Simulation summary

4-layer WS$_2$ with AbA BcB CaC AbA stacking (site letters run upward through the stack, cations lowercase and anions uppercase) was studied in LDA (remark: not checked against measurements), where its valence band maximum relative to the vacuum above equals -5.400 eV and its conduction band minimum relative to the vacuum above equals -4.422 eV. Within optB86b-vdW, a 5-layer MoS$_2$ slab with the stacking sequence AbA-CaC-AcA-CbC-BcB (site letters run upward through the stack, cations lowercase and anions uppercase) (remark: not checked against measurements) is found to have a valence band maximum relative to the vacuum above of -5.545 eV and a conduction band minimum relative to the vacuum above of -4.573 eV. Within HSE06 on r2SCAN+rVV10 geometries, a 3-layer stack of MoSe2 in AbA CaC AcA stacking (sites lettered from the bottom, anions in capitals) (remark: not checked against measurements) is found to have a valence band maximum relative to the vacuum above (at Γ) of -5.473 eV, a share of the valence band maximum on layer 1 from the bottom of 25 %, a share of the valence band maximum on layer 2 from the bottom of 58 %, a share of the valence band maximum on layer 3 from the bottom of 17 %, a conduction band minimum relative to the vacuum above (at 0.56 of the way from Γ to K) of -3.861 eV and a share of the conduction band minimum on layer 1 from the bottom of 17 %. a bilayer of α-In2Se3 (fourfold side up) on α-In2Se3 (fourfold side down) in AbBcA CaBbC stacking (sites lettered from the bottom, anions in capitals) was studied in r2SCAN+rVV10 (remark: not checked against measurements), where its valence band maximum relative to the vacuum above (at 0.30 of the way from Γ to M) equals -5.297 eV, its share of the valence band maximum on layer 1 from the bottom equals 50 %, its share of the valence band maximum on layer 2 from the bottom equals 50 %, its conduction band minimum relative to the vacuum above (at Γ) equals -4.276 eV, its share of the conduction band minimum on layer 1 from the bottom equals 50 % and its share of the conduction band minimum on layer 2 from the bottom equals 50 %. Within HSE06 on r2SCAN+rVV10 geometries, a monolayer of HfSe$_2$ atop a polar In$_2$S$_3$ monolayer isostructural with α-In$_2$Se$_3$ (1×1 polar layer strained to the 1×1 HfSe$_2$ lattice, with its polarization and tetrahedrally coordinated side toward the overlayer) (remark: not checked against measurements) is found to have a valence band maximum relative to the vacuum above (at Γ) of -5.798 eV, a share of the valence band maximum on layer 1 from the bottom of 100 %, a share of the valence band maximum on layer 2 from the bottom of 0.00 %, a conduction band minimum relative to the vacuum above (at M) of -4.827 eV, a share of the conduction band minimum on layer 1 from the bottom of 1 % and a share of the conduction band minimum on layer 2 from the bottom of 99 %. Within PBEsol, SnS-structured monolayer GeS (zigzag lattice constant changed by +4%, armchair unchanged, internal coordinates relaxed from a polar input structure) (remark: not checked against measurements) is found to have a valence band maximum relative to the vacuum above of -4.966 eV and a conduction band minimum relative to the vacuum above of -3.486 eV. Within PBEsol, monolayer SnS in the SnS-type structure (biaxial strain: -4%, starting geometry for relaxation: polar) (remark: not checked against measurements; it has no polar well) is found to have a valence band maximum relative to the vacuum above of -4.416 eV and a conduction band minimum relative to the vacuum above of -3.269 eV. Within rev-vdW-DF2 with spin-orbit coupling, a 4-layer stack of InSe in AbbA CaaC AccA CaaC stacking (site letters run upward through the stack, cations lowercase and anions uppercase) (remark: not checked against measurements) is found to have a valence band maximum relative to the vacuum above (at 0.17 of the way from Γ to M) of -5.626 eV, a share of the valence band maximum on layer 1 from the bottom of 18 %, a share of the valence band maximum on layer 2 from the bottom of 36 %, a share of the valence band maximum on layer 3 from the bottom of 32 %, a share of the valence band maximum on layer 4 from the bottom of 14 % and a conduction band minimum relative to the vacuum above (at Γ) of -5.019 eV. Within LDA, an antiparallel bilayer of GaSe-type AlTe on InSe in AbbA CbbC stacking (bottom-up stacking notation, uppercase anions, strained into a commensurate 1×1 cell) (remark: not checked against measurements) is found to have a valence band maximum relative to the vacuum above of -5.318 eV and a conduction band minimum relative to the vacuum above of -4.244 eV. a bilayer of H-MoSTe (S-Mo-Te from the bottom) on MoSe2 in AbA BcB stacking (bottom-up stacking notation, uppercase anions, strained into a commensurate 1×1 cell) was studied in r2SCAN+rVV10 (remark: not checked against measurements), where its valence band maximum relative to the vacuum above (at Γ) equals -3.885 eV, its share of the valence band maximum on layer 1 from the bottom equals 54 %, its share of the valence band maximum on layer 2 from the bottom equals 46 %, its conduction band minimum relative to the vacuum above (at 0.56 of the way from Γ to K) equals -3.337 eV, its share of the conduction band minimum on layer 1 from the bottom equals 3 % and its share of the conduction band minimum on layer 2 from the bottom equals 97 %. Within optB86b-vdW, an antiparallel bilayer of PtS2 on GaS in AbbA BaC stacking (sites lettered from the bottom, anions in capitals, strained to a common lattice) (remark: not checked against measurements) is found to have a valence band maximum relative to the vacuum above of -6.207 eV and a conduction band minimum relative to the vacuum above of -4.755 eV. Within optB86b-vdW, a 3-layer stack of BN in Ab Ca Ab stacking (site letters run upward through the stack, cations lowercase and anions uppercase) (remark: not checked against measurements) is found to have a valence band maximum relative to the vacuum above of -5.911 eV and a conduction band minimum relative to the vacuum above of -1.501 eV. 3-layer GaSe in γ-type (AbbA BccB CaaC) stacking (site letters run upward through the stack, cations lowercase and anions uppercase) was studied in r2SCAN+rVV10 (remark: not checked against measurements), where its valence band maximum relative to the vacuum above (at 0.11 of the way from Γ to K) equals -5.591 eV, its share of the valence band maximum on layer 1 from the bottom equals 24 %, its share of the valence band maximum on layer 2 from the bottom equals 50 %, its share of the valence band maximum on layer 3 from the bottom equals 26 %, its conduction band minimum relative to the vacuum above (at Γ) equals -3.764 eV and its share of the conduction band minimum on layer 1 from the bottom equals 31 %. Within HSE06 on r2SCAN+rVV10 geometries, AbA BcB-stacked Janus bilayer WSSe (S-W-Se/Se-W-S) (site letters run upward through the stack, cations lowercase and anions uppercase) (remark: not checked against measurements) is found to have a valence band maximum relative to the vacuum above (at Γ) of -6.070 eV, a share of the valence band maximum on layer 1 from the bottom of 46 %, a share of the valence band maximum on layer 2 from the bottom of 54 %, a conduction band minimum relative to the vacuum above (at 0.55 of the way from Γ to K) of -4.042 eV, a share of the conduction band minimum on layer 1 from the bottom of 56 % and a share of the conduction band minimum on layer 2 from the bottom of 44 %. Within rev-vdW-DF2 with spin-orbit coupling, an antiparallel bilayer of MoSe2 on WSe2 in AbA CbC stacking (sites lettered from the bottom, anions in capitals, strained to a common lattice) (remark: not checked against measurements) is found to have a valence band maximum relative to the vacuum above (at K) of -5.123 eV, a share of the valence band maximum on layer 1 from the bottom of 99 %, a share of the valence band maximum on layer 2 from the bottom of 1 %, a conduction band minimum relative to the vacuum above (at 0.56 of the way from Γ to K) of -4.079 eV, a share of the conduction band minimum on layer 1 from the bottom of 36 % and a share of the conduction band minimum on layer 2 from the bottom of 64 %. Within LDA, a 3-layer stack of WSi2N4 in AbBcBbA BaAcAaB AbBcBbA stacking (site letters run upward through the stack, cations lowercase and anions uppercase) (remark: not checked against measurements) is found to have a valence band maximum relative to the vacuum above of -5.265 eV and a conduction band minimum relative to the vacuum above of -3.280 eV. Within optB86b-vdW, monolayer WS$_2$ on bilayer MoS$_2$ with the bottom-to-top stacking sequence AbA CaC AcA (bottom-up stacking notation, uppercase anions, strained into a commensurate 1×1 cell) (remark: not checked against measurements) is found to have a valence band maximum relative to the vacuum above of -5.499 eV and a conduction band minimum relative to the vacuum above of -4.375 eV. a MoSSe/MoSe$_2$ heterobilayer with AbA CaC stacking (MoSSe on top, Se-Mo-S from bottom to top) (bottom-up stacking notation, uppercase anions, strained into a commensurate 1×1 cell) was studied in r2SCAN+rVV10 (remark: not checked against measurements), where its valence band maximum relative to the vacuum above (at Γ) equals -6.021 eV, its share of the valence band maximum on layer 1 from the bottom equals 23 %, its share of the valence band maximum on layer 2 from the bottom equals 77 %, its conduction band minimum relative to the vacuum above (at K) equals -4.720 eV, its share of the conduction band minimum on layer 1 from the bottom equals 0.00 % and its share of the conduction band minimum on layer 2 from the bottom equals 100 %. SnS-structured monolayer SnSe (zigzag lattice constant changed by +4%, armchair unchanged, internal coordinates relaxed from a polar input structure) was studied in r2SCAN+rVV10 (remark: not checked against measurements), where its valence band maximum relative to the vacuum above (at 0.78 of the way from Γ to X) equals -4.903 eV and its conduction band minimum relative to the vacuum above (at 0.80 of the way from Γ to X) equals -3.408 eV. Within optB86b-vdW, a 4-layer stack of H-MoTe2 in AbA BcB CaC AcA stacking (site letters run upward through the stack, cations lowercase and anions uppercase) (remark: not checked against measurements) is found to have a valence band maximum relative to the vacuum above of -4.976 eV and a conduction band minimum relative to the vacuum above of -4.145 eV. Within rev-vdW-DF2, a 4 ML WSe$_2$ film with an AbA-CaC-AbA-BcB stacking pattern (site letters run upward through the stack, cations lowercase and anions uppercase) (remark: not checked against measurements) is found to have a valence band maximum relative to the vacuum above of -5.166 eV and a conduction band minimum relative to the vacuum above of -4.072 eV. Within rev-vdW-DF2 with spin-orbit coupling, an antiparallel bilayer of ZrSe2 in AbC AcB stacking (at -4% biaxial strain, sites lettered from the bottom, anions in capitals) (remark: not checked against measurements; rough, as the gap is nearly or fully closed) is found to have a valence band maximum relative to the vacuum above (at Γ) of -5.117 eV, a share of the valence band maximum on layer 1 from the bottom of 49 %, a share of the valence band maximum on layer 2 from the bottom of 51 %, a conduction band minimum relative to the vacuum above (at M) of -5.478 eV, a share of the conduction band minimum on layer 1 from the bottom of 23 % and a share of the conduction band minimum on layer 2 from the bottom of 77 %. Within rev-vdW-DF2, a parallel bilayer of GaSe-type AlS on H-MoTe2 in AbA BccB stacking (bottom-up stacking notation, uppercase anions, strained into a commensurate 1×1 cell) (remark: not checked against measurements) is found to have a valence band maximum relative to the vacuum above of -5.062 eV and a conduction band minimum relative to the vacuum above of -4.341 eV. a bilayer of GaSe-type In2SSe (S-In-In-Se from the bottom) on InSe in AbbA BccB stacking (bottom-up stacking notation, uppercase anions, strained into a commensurate 1×1 cell) was studied in rev-vdW-DF2 (remark: not checked against measurements), where its valence band maximum relative to the vacuum above equals -5.813 eV and its conduction band minimum relative to the vacuum above equals -4.829 eV. Within rev-vdW-DF2 with spin-orbit coupling, the WSe$_2$ (bottom)/MoSSe (top) bilayer with stacking sequence AbA CbC and Se-Mo-S planes in ascending order (bottom-up stacking notation, uppercase anions, strained into a commensurate 1×1 cell) (remark: not checked against measurements) is found to have a valence band maximum relative to the vacuum above (at K) of -5.820 eV, a share of the valence band maximum on layer 1 from the bottom of 99 %, a share of the valence band maximum on layer 2 from the bottom of 1 %, a conduction band minimum relative to the vacuum above (at K) of -4.767 eV, a share of the conduction band minimum on layer 1 from the bottom of 0.00 % and a share of the conduction band minimum on layer 2 from the bottom of 100 %. a monolayer of WSe$_2$ atop a polar In$_2$S$_3$ monolayer isostructural with α-In$_2$Se$_3$ (2×2 on √3×√3 R30°, polar layer lattice-matched by strain and polarized away from WSe$_2$, contact on its octahedral side) was studied in HSE06 on r2SCAN+rVV10 geometries (remark: not checked against measurements), where its valence band maximum relative to the vacuum above (at K in the supercell's folded zone) equals -5.486 eV, its share of the valence band maximum on layer 1 from the bottom equals 0.00 %, its share of the valence band maximum on layer 2 from the bottom equals 100 %, its conduction band minimum relative to the vacuum above (at Γ in the supercell's folded zone) equals -5.325 eV, its share of the conduction band minimum on layer 1 from the bottom equals 88 % and its share of the conduction band minimum on layer 2 from the bottom equals 12 %. Within LDA, a stack of α-In2Se3-type Ga2Se3 (fourfold side down), α-In2Se3-type Ga2Se3 (fourfold side up) and α-In2Se3-type Ga2Se3 (fourfold side up) (bottom to top) in AbBcA BaCcB CbAaC stacking (sites lettered from the bottom, anions in capitals) (remark: not checked against measurements; rough, as the gap is nearly or fully closed) is found to have a valence band maximum relative to the vacuum above of -4.024 eV and a conduction band minimum relative to the vacuum above of -3.964 eV. monolayer GaSe-type GaTe on a polar monolayer of α-In2Se3 (1×1 on 1×1 cells, the polar layer strained to fit, the polar layer's dipole towards GaSe-type GaTe, which lies on its fourfold side) was studied in HSE06 on r2SCAN+rVV10 geometries (remark: not checked against measurements), where its valence band maximum relative to the vacuum above (at 0.30 of the way from Γ to M) equals -5.570 eV, its share of the valence band maximum on layer 1 from the bottom equals 100 %, its share of the valence band maximum on layer 2 from the bottom equals 0.00 %, its conduction band minimum relative to the vacuum above (at Γ) equals -3.952 eV, its share of the conduction band minimum on layer 1 from the bottom equals 80 % and its share of the conduction band minimum on layer 2 from the bottom equals 20 %. ML PtS$_2$ atop polar ML CuInP$_2$S$_6$ ((√3×√3)R30° on (1×1), polar layer strained to fit, with PtS$_2$ on its Cu-free face and its dipole pointing away from that face) was studied in optB86b-vdW (remark: not checked against measurements), where its valence band maximum relative to the vacuum above equals -6.393 eV and its conduction band minimum relative to the vacuum above equals -5.015 eV. an antiparallel bilayer of CdI2-type PbCl2 on InSe in AbbA CbA stacking (bottom-up stacking notation, uppercase anions, strained into a commensurate 1×1 cell) was studied in optB86b-vdW (remark: not checked against measurements), where its valence band maximum relative to the vacuum above equals -5.947 eV and its conduction band minimum relative to the vacuum above equals -4.656 eV. a 5-layer stack of GaS in AbbA BccB CaaC AbbA BccB stacking (site letters run upward through the stack, cations lowercase and anions uppercase) was studied in LDA (remark: not checked against measurements), where its valence band maximum relative to the vacuum above equals -5.793 eV and its conduction band minimum relative to the vacuum above equals -4.270 eV. an antiparallel ZrSe$_2$/GaSe heterobilayer with AbbA BaC stacking (ZrSe$_2$ on top) (bottom-up stacking notation, uppercase anions, strained into a commensurate 1×1 cell) was studied in rev-vdW-DF2 (remark: not checked against measurements), where its valence band maximum relative to the vacuum above equals -5.769 eV and its conduction band minimum relative to the vacuum above equals -5.345 eV.